Crystal; Symmetry; Method; 400–700 nm absorption cross section per volume of a sphere in water in the small-particle limit [μm²/μm³]; 700–1350 nm absorption cross section per volume of a sphere in water in the small-particle limit [μm²/μm³]
orthorhombic Al7Ag5La; Imm2, orthorhombic; r2SCAN; 11; 4.0
tetragonal Sn4Ga3AuBa2; P-4m2, tetragonal; r2SCAN; 13; 4.6
tetragonal Ir4Rh5; I4/mmm, tetragonal; r2SCAN; 6.4; 1.6
hexagonal In6MgCa; P-6m2, hexagonal; r2SCAN; 6.4; 1.3
rhombohedral SnZrSe2; R-3m, rhombohedral; r2SCAN+rVV10; 27; 9.8
tetragonal BiIn3Pt4Ba2; P-4m2, tetragonal; r2SCAN; 28; 4.1
cubic InPtPdNi; F-43m, cubic; r2SCAN; 19; 5.5
La2AgAl5; Cmcm; r2SCAN; 12; 4.1
orthorhombic CuSbS; Pnma, orthorhombic; r2SCAN; 9.8; 2.7
orthorhombic IrRh2; Immm, orthorhombic; r2SCAN; 6.3; 1.6
orthorhombic AuGeTe2; Pmm2, orthorhombic; r2SCAN+rVV10; 9.4; 2.8
hexagonal In3IrSc3Ge2; P-62m, hexagonal; r2SCAN; 9.0; 3.3